Compound	Symmetry	System	Method	Remark	Result
clean GaAs(111)A-2×2	-	reaction CBr4(g) → CBr3* + Br* (dissociative adsorption; CBr3 goes to the As atom and Br to the Ga atom) at two bonded surface atoms (bare Ga and bare As), 1.66 nm² cell	RPBE//r2SCAN+rVV10	not checked against measurements	adsorption energy before reaction (negative if bound) 0.29 eV; reaction energy (from the separated reactants to the product, at the best site found) 0.02 eV
otherwise H-covered Si(001)-2×1	-	reaction Si2H6(g) → Si2H5* + H* (dissociative adsorption) at neighbouring atoms of two dimers in one row (bare Si and bare Si), 2.36 nm² cell	RPBE//r2SCAN+rVV10	not checked against measurements	adsorption energy before reaction (negative if bound) 0.11 eV; reaction energy (from the separated reactants to the product) -1.94 eV
gaseous SiH3Ph	-	name: phenylsilane	ωB97M-V//ωB97X-D3(BJ)	not checked against measurements	vertical ionization energy 9.23 eV; adiabatic ionization energy 8.96 eV
rutile-type TiO2	-	(110) film strained 25% of the way to the lattice of MoO2, space group Imma, the ideal rutile cell's axes a ≤ b, single domain at 0 K and fixed strain	r2SCAN+rVV10 with PBEsol's Born charges and ε∞	this method missed its lab check; undoped rutile TiO2 comes out much too soft	permittivity between fields of ±1 MV/cm (normal to the film) 133; polarization induced by 1 MV/cm (normal to the film) 11.72 μC/cm²; energy density stored at 1 MV/cm (normal to the film) 5.57 J/cm³
Mo Σ7 (321)[-111] symmetric tilt GB (bcc) containing B	-	area per solute atom of 0.93 nm²	GGA-PBEsol	the same calculation in r2SCAN missed its lab check	segregation energy from an interstitial site in bulk Mo (negative if bound) (most stable site) -2.86 eV
hexagonal gallium(III) nitride	P63mc	Li interstitial at an a-type TED, Burgers vector 1/3⟨11-20⟩, line along [0001], glide plane (1-100), core structure: 5/7 ring, one defect per 10.4 Å of line	r²SCAN	this method missed its lab check in Si	binding energy to the dislocation (positive if they attract, Fermi level 1.14 eV above the valence band) 1.87 eV; binding energy to the dislocation (positive if they attract, Fermi level 1.99 eV above the valence band) 2.94 eV
HBr adsorbed at the bare (110) facet of NiAl	-	associative (non-dissociative) adsorption at 1.08 nm⁻²	rev-vdW-DF2	the same calculation in r2SCAN+rVV10 missed its lab check; at best metastable, as a reacted form is lower in r2SCAN+rVV10	adsorption energy (negative if bound) -0.29 eV
gas-phase dissociative ionization e⁻ + Hf(NMe2) → Hf + NMe2⁺ + 2 e⁻	-	-	r2SCAN-D4//ωB97X-D3(BJ)	not checked against measurements; an atom's spin-orbit lowering may be too small; a ground state's spin is unsure; the ion is taken intact, though it has a lower isomer	thermochemical threshold energy at 0 K 12.46 eV
arsenic-doped 3C-SiC (F-43m) with [As_Si] = 4.5×10²⁰ cm⁻³ (0.926% of that sublattice)	-	periodically repeated neutral dopants, lattice constants fixed at the undoped r2SCAN values, no SOC	r²SCAN	not checked against measurements	shift of the valence band edge on doping (aligned at the host's cores) -0.015 eV; spectral weight kept by the valence band edge 99 %; share of the valence band edge on As 0.1 %; shift of the conduction band edge on doping (aligned at the host's cores) -0.023 eV; spectral weight kept by the conduction band edge 100 %; share of the conduction band edge on As 1.3 %
gas-phase ion-pair dissociation e⁻ + MoBr2 → MoBr⁺ + Br⁻ + e⁻	-	-	r2SCAN-D4//ωB97X-D3(BJ)	not checked against measurements	thermochemical threshold energy at 0 K 8.27 eV
NiCp2 adsorbed on amorphous HfO2 with 6.7 OH per nm²	-	associative (non-dissociative) adsorption at 0.84 nm⁻²	ωB97M-V//r2SCAN+rVV10	not checked against measurements; one small patch, and a learned potential made the glass	adsorption energy (negative if bound) -1.11 eV
gaseous TaI4⁺	-	singlet, cation of: tantalum tetraiodide	ωB97X-D3(BJ)	-	Hirshfeld charge on the Ta atom 0.39 e; Hirshfeld charge on each I atom 0.15 e
the Rh2Si-terminated MnP-type RhSi(101) / 7.7 Cl atoms per nm² / Rh2Si-terminated MnP-type RhSi(101) junction	-	listed from the bottom up, close-packed rows parallel, the two leads twinned	GGA-PBEsol	the same calculation in r2SCAN missed its lab check; an idealized interface; the parted faces rebuild	work of separation (at the weakest cut) 0.59 J/m²
electron-induced cleavage of a free AlCl(OH) molecule into neutral AlCl, the OH⁺ fragment ion and 2 outgoing electrons	-	-	CCSD(T)//ωB97X-D3(BJ)	not checked against measurements	thermochemical threshold energy at 0 K 16.32 eV
pristine W(110)	-	reaction [C2H5O]* + HfI4 → I* + [C2H5O]HfI3 at a full inhibitor layer of ethanol (bound by EtOH → C2H5O* + ½ H2; 6.7 per nm²), 1.48 nm² surface unit cell, gas-phase pressure of 10 Pa	transition-state theory on optB88-vdW//r2SCAN+rVV10	not checked against measurements; a lower path may exist; from a constrained structure, not a true saddle; with estimated vibrations	Arrhenius activation energy of the reaction from the adsorbed state (250 °C) 0.88 eV; log10 of the rate constant of the reaction from the adsorbed state in s⁻¹ (250 °C) 3.6; log10 of the reverse rate constant in s⁻¹ (250 °C) 3.6; log10 of the reaction probability per collision (250 °C) -8.0
gas-phase dissociation Mg(OAc)2⁺ (rearranged) → Mg(OAc)⁺ + OAc	-	-	ωB97M-V//ωB97X-D3(BJ)	not checked against measurements	dissociation energy at 0 K 2.36 eV
o-HfO2 (Pca2₁, polar) with 1.56% of O sites vacant and uncompensated	-	epitaxial (001) film, in-plane biaxial strain of 0%, Hf32O63 supercell	GGA-PBEsol	not checked against measurements	mean static permittivity (at fixed strain) 22.3; static permittivity normal to the film (at fixed strain) 22.2; mean optical permittivity 5.33; static permittivity along the long axis a (at fixed strain) 20.1; static permittivity along b (at fixed strain) 24.7; static permittivity along the polar axis c (at fixed strain) 22.2
the gas-phase reaction Mo((CH3)3CN)2Cl2 → Mo((CH3)3CN)2Cl + Cl	-	-	a collision-limit estimate on CCSD(T)//PBE0-D3(BJ) with Lindemann falloff	not checked against measurements	log10 of an upper bound on the rate constant in s⁻¹ (300 °C, in 100 Pa of N2) -18.9
amorphous Ga2O3 (a-Ga2O3)	-	Ga atom (neighbours O at 1.82, 1.85, 1.86 and 1.91 Å; nearest metal Ga at 3.01 Å; 4.0 Å from the defect) at an O vacancy holding one H (charge 0; as H on metal; the missing O was bonded to 3 Ga; nearest metals Ga at 1.8 Å, Ga at 2.0 Å, Ga at 2.6 Å, Ga at 2.7 Å and Ga at 3.0 Å)	r²SCAN	a learned potential made the glass; it may ionize in a larger cell; this form is never the stable one in HSE06	net s spin on the atom (in its PAW sphere) 0.006 electrons; net p spin on the atom (in its PAW sphere) 0.000 electrons; net d spin on the atom (in its PAW sphere) 0.000 electrons
amorphous indium gallium zinc oxide with an atomic ratio of In:Ga:Zn = 1:1:2	-	O atom (bonded to 2 In and 1 Zn; 2.99 Å from the defect) at interstitial H (charge -1; as H on metal; nearest metals In at 1.8 Å, In at 2.0 Å, In at 2.9 Å, Zn at 3.0 Å and Zn at 3.0 Å)	HSE06 on r2SCAN geometries	such values missed their lab check; a learned potential made the glass; usually not the lowest form at this charge; includes a lasting rearrangement of the glass	quadrupole coupling C_Q of ¹⁷O 5.82 MHz
gaseous VO(OiPr)3⁻	-	doublet, anion of: triisopropoxooxovanadium	ωB97X-D3(BJ)	-	lowest Hirshfeld spin population on one isopropoxo ligand 0.01; highest Hirshfeld spin population on one isopropoxo ligand 0.05
second transition state for Ge–Si bond breaking in SiGe etching by liquid water (cluster model GeH2(OH)-SiH3)	-	3 further explicit waters, in pure water, direct path with no adduct; at this point: 2 H transfers	ωB97M-V/SMD//B3LYP-D4	-	intrinsic atomic orbital charge on the central Ge 1.18 e; intrinsic atomic orbital charge on the leaving Si -0.16 e
amorphous SiO2 film surface with an areal OH density of 4.1/nm²	-	reaction O-H* + RuO4 → O-RuO3(OH)* at a full inhibitor layer of butylphosphonic acid (bound by BuPO3H2 + OH* → PC4H10O3* + H2O; 3.4 per nm²), 1.45 nm² surface unit cell, gas-phase pressure of 10 Pa	transition-state theory on optB88-vdW//r2SCAN+rVV10	not checked against measurements; one patch of a glass that a learned potential made; the product can fall back, so it assumes a further step that takes 1 s; the slab has a lower form; with estimated vibrations	log10 of the net rate per site in s⁻¹, ignoring competing reactions (150 °C) -29.5; log10 of the net rate per site in s⁻¹, ignoring competing reactions (250 °C) -26.2; log10 of the net rate per site in s⁻¹, ignoring competing reactions (350 °C) -23.9
hydroxylated monoclinic ZrO2 (-111) surface with a bridging OH density of 4.5 nm⁻²	-	reaction [C4H10O3P]H* + HfCl4 → [C4H10O3P]HfCl3* + HCl at a full inhibitor layer of butylphosphonic acid (bound by BuPO3H2 + OH* → PC4H10O3* + H2O; 4.5 per nm²), 1.33 nm² surface unit cell, gas-phase pressure of 10 Pa	transition-state theory on rev-vdW-DF2//r2SCAN+rVV10	not checked against measurements; a chelated product may be lower; an unconfirmed saddle; the reference layer relaxed to a lower form; with estimated vibrations	log10 of the net rate per site in s⁻¹, ignoring competing reactions (150 °C) -4.5; log10 of the net rate per site in s⁻¹, ignoring competing reactions (250 °C) -3.7; log10 of the net rate per site in s⁻¹, ignoring competing reactions (350 °C) -3.1